First-principles data

* CoCu (11-20) (space group P-6m2), thickness t = 7.5 Å: GGA-PBE net spin moment 0.9 Bohr magnetons per atom